DFT results

[GGA-PBE] Pb2HfTiSe6 (Pmm2, #25) (remark: doubtful: the gap is so narrow that the bands may be inverted): harmonic average of the effective mass of holes over crystal directions = 0.470 m0
[RPBE] HfVO4 (Pc, #7), without spin polarization (remark: doubtful): DOS within ~0.4 eV of EF = 0.571 states/eV per atom
[GGA-PBEsol] Hg2PCl (P3m1, #156): formation energy per atom = -0.2 eV atom⁻¹
[GGA-PBEsol] Sn2GeSi5 (Cm, #8), -1% [100] uniaxial strain: E_strained − E_unstrained = 0.779 meV per atom, uniaxial stress σ (positive in tension) = -1.026 GPa
[PW91] ZrHfO4 (P-4m2, #115): average volume per atom = 11 Å³ per atom
[MACE-MPA-0 (machine-learned potential)] SrAl2HfO6 (P4/mmm): average volume per atom = 10 Å³ per atom
[GGA-PBEsol] TiSiC2 (P63mc): electron effective mass m* = 0.37 m0
[r2SCAN meta-GGA] CaO2 (calcium peroxide) (I4/mmm, #139) (remark: doubtful): harmonic average of the effective mass of holes over crystal directions = 2.004 m0
[MS2] MnVSb2Br2 (Pm) (remark: doubtful): DOS within ~0.2 eV of EF = 0.541 states/eV per atom, spin polarization ratio near the Fermi energy = 20.98 %
[r2SCAN meta-GGA] CuAu-ordered Ga2SbAs: incompressibility = 64 GPa
[MACE-MPA-0 (machine-learned potential)] Hf5NbC6 (C2/m, #12) (remark: without LO-TO splitting): ω_max(Γ) = 698 cm-1
[DFT-LDA] Ni5Zn4Ga (P4/m): DOS within ~0.2 eV of EF = 0.528 states/eV per atom